Computed values

Compound & Symmetry & System & Theory & Remark & Result \\
\hline
CoPt₂(001) slab & Cmcm & 9.5 Å thick film & DFT (LDA) & doubtful: it includes the strain energy of another functional's geometry & γ_surf 2.7 J/m² \\
K₃NaZn₂Sn₂ & Pm & neutral H interstitial, periodic cell with 32 atoms & hybrid DFT (HSE06) & doubtful: the k-mesh, or the interpolation on it, may be too coarse & calculated maximum bandgap in the neighbourhood of the Fermi energy 0.298 eV; net spin magnetic moment per cell 1 μ_B \\